First-principles data

ZrNiSi3 in Cmmm, at 12 GPa by HISS+SOC => average DOS within approximately ±0.2 eV of the Fermi level 0.154 states/eV per atom
Ge2TiW2 in #127 by DFT-PBEsol => average DOS within approximately ±0.2 eV of the Fermi level 0.675 states/eV per atom
SrRu2Sn2 in I4/mmm by DFT-PBEsol => average DOS within approximately ±0.2 eV of the Fermi level 0.493 states/eV per atom, Voigt–Reuss–Hill shear modulus 31.60 GPa, Hill-averaged Young's modulus 84.64 GPa, single-crystal elastic constant C11 134.8 GPa, single-crystal elastic constant C12 57.33 GPa, single-crystal elastic constant C13 70.76 GPa
Al6Ga2Rh in #189 by WC => average DOS within approximately ±0.2 eV of the Fermi level 0.279 states/eV per atom
NV4 in #221, (110) in-plane biaxial strain of -0.5% by DFT (LDA) => average DOS within approximately ±0.2 eV of the Fermi level 1.202 states/eV per atom, strain energy per atom 0.065 meV per atom, average in-plane stress (tensile positive) -0.214 GPa
Pd4Co5 in I4/mmm, spins ferromagnetic by DFT (LDA) => average DOS within approximately ±0.2 eV of the Fermi level 0.961 states/eV per atom, spin polarization near the Fermi level -68.27 %, largest single-site spin moment (m_max) 1.802 μ_B
In3GaBi4 in R-3m by DFT-PBEsol => average DOS within approximately ±0.2 eV of the Fermi level 0.620 states/eV per atom
GeSn in #216 by DFT-PBEsol => average DOS within approximately ±0.2 eV of the Fermi level 0.047 states/eV per atom, Voigt–Reuss–Hill shear modulus 30.75 GPa, Hill-averaged Young's modulus 77.16 GPa, energy per atom referenced to the P21 structure -60.56 meV per atom, Hill-averaged Poisson ratio 0.254, hardness (Vickers, empirical estimate) 4.644 GPa